formula  system  functional  remark  net Ir growth per cycle at 300 °C [atoms/nm²]
(MeCp)Ir(COD)/O₂ thermal ALD of Ir on Ir(111) with an extra H₂ step at the end of every cycle  doses: 10 Pa for 2 s then 100 Pa for 10 s then 100 Pa for 10 s, with 5 s purges, cod: 1,5-cyclooctadiene  a mean-field microkinetic model on optB88-vdW//rev-vdW-DF2 (worse than guessing on published processes)  this model missed its lab check; the model has no sink for the precursor's carbon, so any that stays limits growth; self-limited growth  1.2